Simulation summary

crystal	space group	case	theory	result
TaNb3C3	R3m	+1% biaxial strain in the (0001) plane	MACE-MPA-0 (machine-learned potential)	strain energy E_s 3.864 meV/atom; average in-plane stress (tensile positive) 4.869 GPa
BaPbO3	Imma	-1.5% uniaxial strain along [100]	PET-OMat-S+D3(BJ) (machine-learned potential)	strain energy E_s 1.728 meV/atom; uniaxial stress σ (positive in tension) -2.311 GPa